Computed values

[scattering in proportion to the density of states in r²SCAN with spin-orbit coupling] Na2Hg2Te3 [R-3m], temperature: 300, doping: 20: Seebeck coefficient with 10²⁰ electrons per cm³ at 300 K, with scattering in proportion to the density of states = 1 μV/K, Seebeck coefficient with 10²⁰ holes per cm³ at 300 K, with scattering in proportion to the density of states = -95 μV/K
[scattering in proportion to the density of states in r²SCAN] Rb3K11(Se3)(PO4)4 [P1], temperature: 300, doping: 20: Seebeck coefficient with 10²⁰ electrons per cm³ at 300 K, with scattering in proportion to the density of states = -245 μV/K, Seebeck coefficient with 10²⁰ holes per cm³ at 300 K, with scattering in proportion to the density of states = 300 μV/K